DFT results

Ti3Ni2Zn3 [P-62m], lattice fixed to that of Ti3Ni2Au3; r2SCAN+rVV10; calculated VBM–CBM gap 0.0 eV